DFT results

Q: What does DFT-r2SCAN give for orthorhombic Ca3Pd2Ge2 [No. 57]?
A: The NN Pd–Ge separation is 2.56 angstrom, the NN Ca–Pd separation is 2.99 angstrom and the NN Ca–Ge separation is 3.02 angstrom.

Task: estimate the DFT-r2SCAN result for Ce2Ni7-type La2Co7.
Answer: density of states at the Fermi energy 1.00 per eV per atom

Q: What does DFT-r2SCAN give for Ca2GeAs2 [Cmc21]?
A: The energy spacing of the two uppermost valence bands is 0.57 eV.

Task: estimate the DFT-r2SCAN result for hexagonal Zr3Cu2In3 [No. 189].
Answer: average interband ε₂ between 800 and 2500 nm 31

Q: What does DFT-r2SCAN give for orthorhombic CaY2Pd [No. 63]?
A: The ρλ product along the least favorable axis is 40.8 ×10⁻¹⁶ Ω m² and the charge-current spin polarization Pj is -8 %.

Q: What does DFT-HSE06 give for cubic Ba4Cu3SnO9 [No. 223]?
A: The calculated VBM–CBM gap is 2.3 eV.

Task: estimate the DFT-r2SCAN result for tetragonal CeCoGe3 [No. 107].
Answer: imaginary part of the interband dielectric function at 3 eV 18 and imaginary part of the interband dielectric function at 5 eV 11

Q: What does DFT-r2SCAN give for PdAgAl2 [P4/mmm]?
A: The volume is 15 A^3/atom.